At the r2SCAN ΔSCF on r2SCAN+rVV10 geometries level, a C atom (in C2H5S; bonded to 3 H and C) of reacted EtSH (split into C2H5S (on Si) and H (on O)) on dehydrated amorphous SiO2 with strained, exposed Si sites and 1.4 free OH/nm² (adsorbate coverage of 0.69 per nm²) (remark: its lab check passed, but had no case like this; one small patch, and a learned potential made the glass; the surface is metastable, as it has a lower form; other products may be lower) shows a BE(C 1s) relative to E_vac of the surface prior to adsorption (single-line experimental calibration) of 289.99 eV.

At the LAK on r2SCAN geometries level, an O atom (bonded to 2 In and 2 Zn at 1.94 to 2.36 Å) in a-InZnO (In:Zn = 1:1) (defect-free quenched configuration #4) (remark: such values missed their lab check; a learned potential made the glass) shows a ¹⁷O C_Q of 1.53 MHz.